Simulation summary

At the r2SCAN meta-GGA level, YIrSbO (P4/nmm) shows a V_zz(Y) of 8.95 ×10²¹ V/m², an electric field gradient asymmetry η at the yttrium nucleus of 0.00, a V_zz(Sb) of -12.4 ×10²¹ V/m², an electric field gradient asymmetry η at the antimony nucleus of 0.00, an absolute value of eQV_zz/h at the antimony nucleus of 163 MHz and a max. NQR freq. (Sb) of 48.8 MHz.
At the r2SCAN meta-GGA level, monoclinic BaCuHgF6 (#5) shows a volume magnetization μ_0M of 0.077 T.
At the r2SCAN meta-GGA level, tetragonal Nb2MnNi9 (#123) shows a V_zz(Nb) of 0.90 ×10²¹ V/m², an electric field gradient asymmetry η at the niobium nucleus of 0.00, an absolute value of eQV_zz/h at the niobium nucleus of 6.94 MHz, a max. NQR freq. (Nb) of 1.16 MHz, a V_zz(Mn) of 0.30 ×10²¹ V/m² and an electric field gradient asymmetry η at the manganese nucleus of 0.00.
According to r²SCAN+U+rVV10 shifted to the HSE06 gap, trigonal NiTcI6 (#162) has an ordinary index n_o at 589 nm (E ⊥ c) of 3.56 and an index of refraction for c-polarized light (589 nm) of 4.56.